Computed values

At the DFT-PBEsol level, Ir2CuZn (space group P4mm) shows an average volume per atom of 13 A^3/atom. According to SevenNet-0 (machine-learned potential), CaZr2Ir2 (space group Fmmm) has an average volume per atom of 23 A^3/atom. At the SevenNet-l3i5 (machine-learned potential) level, VMoPd<sub>4</sub> (space group P4/mmm, tetragonal) shows an average volume per atom of 15 A^3/atom. According to DFT-HSE06, K<sub>2</sub>AgCoH<sub>6</sub> (space group P-3m1, trigonal) has an average volume per atom of 14 A^3/atom. According to PET-OMat-S (machine-learned potential), MgBePb<sub>2</sub>P<sub>4</sub> (space group I-4, tetragonal) has an average volume per atom of 24 A^3/atom. According to DFT-r2SCAN, Co<sub>6</sub>LiZnGa<sub>4</sub> (space group I4/mmm, tetragonal) has an average volume per atom of 11 A^3/atom. According to MACE-MPA-0 (machine-learned potential), Zr<sub>2</sub>Au<sub>2</sub>AlGa (space group P-4m2, tetragonal) has an average volume per atom of 21 A^3/atom. At the DFT-PBEsol level, Ca<sub>4</sub>Rh<sub>2</sub>Zn<sub>3</sub> (space group C2/m, monoclinic) shows an average volume per atom of 23 A^3/atom.